DFT results

Calculations on the (110) surface of PtNiGeSi (P4mm) (9.4 Å film) with GGA-PBE (remark: doubtful: it includes the strain energy of another functional's geometry) yield a surface formation energy of 0.56 J/m^2. Calculations on the anatase-type O2Zr (001) surface (10.8 Å film) with GGA-PBEsol (remark: doubtful: it includes the strain energy of another functional's geometry) yield a surface formation energy of 1.25 J/m^2. Experiment gives O2Zr (amorphous) a mean surface energy of 0.7 J/m² (surface enthalpy, derived from calorimetric data). Calculations on the c-BN (110) surface (9.0 Å film) with WC (remark: doubtful: it includes the strain energy of another functional's geometry) yield a surface formation energy of 3.15 J/m^2. Calculations on the PaSb2 (100) surface (P4/nmm) (8.6 Å film) with GGA-PBEsol yield a surface formation energy of 1.13 J/m^2. With PET-MAD-S 1.6 (machine-learned potential), we obtain for the (10-10) surface of TaNb2N3 (R32) (5.9 Å film) a surface formation energy of 3.32 J/m^2. Calculations on the (11-20) surface of Hg5Se2Te3 (R3m) (4.6 Å film) with r²SCAN+D3(BJ) (remark: doubtful: it includes the strain energy of another functional's geometry) yield a surface formation energy of 0.21 J/m^2. With GGA-PBEsol, we obtain for the rutile O2Sn (100) surface (4.8 Å film) a surface formation energy of 1.27 J/m^2. Calculations on the GaSe8Ta4 (001) surface (F-43m) (15.5 Å film) with r²SCAN+rVV10 (remark: doubtful: it includes the strain energy of another functional's geometry) yield a surface formation energy of 0.49 J/m^2. With GGA-PBE, we obtain for the HfN3NbZr (100) surface (P21/m) (5.6 Å film) a surface formation energy of 2.40 J/m^2. Calculations on the zinc-blende HgSe (110) surface (6.6 Å film) with TPSS (remark: doubtful: it includes the strain energy of another functional's geometry) yield a surface formation energy of 0.14 J/m^2. Calculations on the 3C-AlN (110) surface (9.3 Å film) with PET-OMAD-S+D3(BJ) (machine-learned potential) yield a surface formation energy of 2.85 J/m^2. Calculations on the ordered Ge0.5Si0.5O2 (110) surface (I41md) (8.6 Å film) with RPBE yield a surface formation energy of 0.63 J/m^2. Calculations on the S3TaTl (010) surface (Pnma) (3.5 Å film) with LAK (remark: doubtful: it includes the strain energy of another functional's geometry) yield a surface formation energy of 0.19 J/m^2. Calculations on the GeSiTi (110) surface (F222) (8.5 Å film) with GGA-PBE yield a surface formation energy of 1.83 J/m^2. Calculations on the ordered PbS0.8Se0.2 (100) surface (C2/m) (12.3 Å film) with PET-MAD-S 1.6 (machine-learned potential) yield a surface formation energy of 0.41 J/m^2. Calculations on the AlTi (11-20) surface (P-6m2) (5.8 Å film) with r²SCAN (remark: doubtful: it includes the strain energy of another functional's geometry) yield a surface formation energy of 1.55 J/m^2.